## copper (Cu) [Fm-3m, no. 225], cleavage fracture on a (100) plane decorated with Ga_Cu substitutional defects, Ga coverage 3.92 atoms nm⁻² or 1 per 4 primitive 1×1 cells, no net cell charge, cleavage through a 1.79 Å interlayer gap
RPBE on rescaled r2SCAN geometries results
remark: not checked against measurements
change in the work of rigid separation from the pure host value, per gallium atom: -0.32 eV
maximum traction under rigid separation (estimated at the r2SCAN peak-traction opening): 16.9 GPa
relative change in peak traction compared with the pure crystal, estimated at the r2SCAN peak opening: -7.1 %